Computed values

Formula  Case  Functional  Remark  Shortest edge of the pseudocubic cell [Å]  Middle edge of the pseudocubic cell [Å]  Longest edge of the pseudocubic cell [Å]
Tm-doped tetragonal (P42/nmc) Hf$_{0.5}$Zr$_{0.5}$O$_{2}$ with Tm on 6.25% of cation sites and compensating vacancies on 1.56% of O sites  zero stress, one Hf$_{15}$Zr$_{15}$Tm$_{2}$O$_{63}$ special quasirandom structure (SQS)  DFT-LDA  not checked against measurements  5.029  5.038  5.087
(Mg, Nb) co-doped monoclinic Hf$_{0.5}$Zr$_{0.5}$O$_{2}$ (P21/c) with 6.25% Mg and 12.5% Nb on the cation sites  zero stress, one Hf$_{13}$Zr$_{13}$Nb$_{4}$Mg$_{2}$O$_{64}$ special quasirandom structure (SQS)  DFT (PBEsol)  not checked against measurements  5.085  5.166  5.266
HfO$_{2}$:Al,Y (Pbcn, cation fractions 3.12% Al and 3.12% Y, compensating V_O on 1.56% of O sites)  zero stress, one Hf$_{30}$AlYO$_{63}$ special quasirandom structure (SQS)  r2SCAN+rVV10  not checked against measurements  4.942  5.181  5.639
Li-substituted m-phase Hf$_{0.5}$Zr$_{0.5}$O$_{2}$ (P21/c) with a Li cation fraction of 6.25% and a compensating O-vacancy fraction of 4.69%  zero stress, one Hf$_{15}$Zr$_{15}$Li$_{2}$O$_{61}$ special quasirandom structure (SQS)  HSE06 hybrid DFT  not checked against measurements  5.143  5.160  5.306
antipolar orthorhombic (Pbca) Hf0.5Zr0.5O2 with S on 6.25% of the anion sites  zero stress, one Hf$_{16}$Zr$_{16}$O$_{60}$S$_{4}$ special quasirandom structure (SQS)  r2SCAN+rVV10  not checked against measurements  5.080  5.106  5.313
La- and Nb-codoped o-HfO$_{2}$ (Pca2₁), La at 6.25% and Nb at 6.25% of the cation sublattice  lattice-matched to the polar phase's (001) plane under -2% biaxial strain, own minimum-energy orientation, cation disorder from a single Hf$_{28}$La$_{2}$Nb$_{2}$O$_{64}$ SQS  DFT (PBEsol)  not checked against measurements  4.955  5.147  5.273
Hf$_{0.5}$Zr$_{0.5}$O$_{2}$ + 12.5 at.% La + 6.25 at.% Mo (cation basis), orthorhombic Pbca, antipolar  zero stress, one Hf$_{13}$Zr$_{13}$La$_{4}$Mo$_{2}$O$_{64}$ special quasirandom structure (SQS)  DFT (PBEsol)  not checked against measurements  5.094  5.132  5.290
antipolar orthorhombic (Pbca) HfO2 with Y on 6.25% of the cation sites and W on 3.12% of the cation sites  stress-free, one quasi-random Hf29Y2WO64 cell  r2SCAN meta-GGA  not checked against measurements  5.022  5.077  5.239